DFT results

Q: What does r2SCAN give for W₁₇InP₂ [P4/mmm]?
A: The magnetic moment is 0.00 Bohr magnetons per atom.

Q: What does r2SCAN give for CaAlCrO4 [P21/m]?
A: The modulus of rigidity is 91 GPa and the modulus of elasticity is 231 GPa.

Q: What does r2SCAN give for the (0001) surface of NiSi3 [R-3m] (no spin)?
A: The surface energy γ is 1.37 J/m2.

Q: What does r2SCAN give for BaMg2GaAlN4 [I-4]?
A: The modulus of rigidity is 83 GPa and the modulus of elasticity is 206 GPa.

Task: estimate the r2SCAN+rVV10 result for ThPaC₂ [R3̄m].
Answer: density 11.44 g/cm^3, ΔE vs. competing phases -8 meV/atom, energy of cohesion 7.67 eV per atom and DOS at the Fermi level 0.63 per eV per atom

Task: estimate the r2SCAN+rVV10 result for Sc₃Te₃Se [I4₁32].
Answer: elongation of the Wulff polyhedron 1, equilibrium crystal shape (ECS) flatness 1, weighted surface energy of the Wulff shape 0.58 J/m2, formation energy of a 5 nm nanoparticle -1.424 eV per atom and sphericity of the Wulff shape 0.92

Task: estimate the r2SCAN+U, at the ground state's structure result for La₂Al₄O₉ [Pbam].
Answer: estimated energy of the trivalent cerium 5d state below the bottom of the conduction band 0.72 eV

Task: estimate the r2SCAN+rVV10 result for the (101̄4) surface plane of Li₂MoTe₂ [R3̄c].
Answer: surface energy γ 0.31 J/m2

Q: What does r2SCAN give for the (001) surface plane of Sc₅Zr₂B₁₃ [Pm]?
A: The surface energy γ is 2.48 J/m2.

Q: What does HSE06 give for CuNbO₄ [P2/c]?
A: The calculated smallest direct band-gap energy E_g,dir is 2.19 eV.

Task: estimate the r2SCAN result for Ba₆Au₂Sc₂HfO₁₀ [I4/mmm].
Answer: calculated smallest direct band-gap energy E_g,dir 0.55 eV

Task: estimate the r2SCAN result for BaIrGa4 [Pmma].
Answer: heat of formation -0.52 eV per atom